DFT results

Calculations on Mg on Hf's site in HfO2 (Pca21) (charge -1, spin 1/2, about C1 symmetry, nucleus: O with 3 Hf at 2.05 to 2.14 Å, 2.83 Å from the atom with the most spin) with DD-PBE0 on HSE06 geometries (remark: this charge is never the stable one; the electron may be partly the host's own) yield an isotropic ¹⁷O hyperfine coupling a of -3.15 MHz, an axial ¹⁷O hyperfine coupling b (A∥ = a + 2b) of -3.25 MHz, a quadrupole coupling eQVzz/h of ¹⁷O of -1.11 MHz and a net spin on the atom (in its Voronoi cell) of 0.016 electrons.